DFT results

Q: What does HSE06 give for AlIn5P3Sb3 (P3m1, No. 156) (remark: doubtful: it includes the strain energy of another functional's geometry)?
A: The formation energy is -0.23 eV/atom.

Q: What does HSE06 give for OsCoYGe2 (I-4m2, No. 119) (remark: doubtful: it includes the strain energy of another functional's geometry)?
A: The formation energy is -0.49 eV/atom.

Task: estimate the r²SCAN+rVV10 result for AgC4N3 (Ima2, No. 46) (remark: doubtful: it includes the strain energy of another functional's geometry).
Answer: formation energy 0.45 eV/atom

Task: estimate the PBEsol result for MnMgSTe (P4/mmm, No. 123) (remark: not the ground state).
Answer: formation energy -0.56 eV/atom

Q: What does r2SCAN give for PtNi6Au (P4/mmm) (remark: doubtful: it includes the strain energy of another functional's geometry)?
A: The formation energy is 0.00 eV/atom.

Q: What does PBEsol give for CrCu2K2Te4 (C2/m, No. 12)?
A: The formation energy is -0.44 eV/atom.

Q: What does vdW-DF2 give for CuCoIrTa (F-43m, No. 216) (remark: doubtful: it includes the strain energy of another functional's geometry)?
A: The formation energy is -0.17 eV/atom.

Q: What does r2SCAN give for Sn4S3Te (Amm2)?
A: The formation energy is -0.34 eV/atom.

Q: What does PBEsol give for WMnBa2O6 (I4/mmm, No. 139) (remark: not the ground state)?
A: The formation energy is -2.53 eV/atom.

Q: What does rev-vdW-DF2 give for Ga3B3N4P2 (P3m1, No. 156)?
A: The formation energy is -0.30 eV/atom.

Task: estimate the r2SCAN result for Rh2Ru2WNb (Imm2, No. 44).
Answer: formation energy 0.12 eV/atom

Task: estimate the PET-OMat-S (machine-learned potential) result for Ca2Hg3Cu2 (C2/m).
Answer: formation energy -0.25 eV/atom

Task: estimate the PET-OMat-S (machine-learned potential) result for PbTh (I41/amd, No. 141).
Answer: formation energy -0.24 eV/atom

Task: estimate the PBEsol result for Tl3Zn3Ag2 (R32, No. 155).
Answer: formation energy 0.18 eV/atom

Q: What does HSE06 give for NiPtCo2 (P4/mmm, No. 123) (remark: doubtful: it includes the strain energy of another functional's geometry)?
A: The formation energy is -0.30 eV/atom.

Task: estimate the LDA result for Zn2Hg2CdSe5 (R3m, No. 160) (R3m ordering, 12% unlike pairs) (remark: doubtful: it includes the strain energy of another functional's geometry).
Answer: formation energy -0.38 eV/atom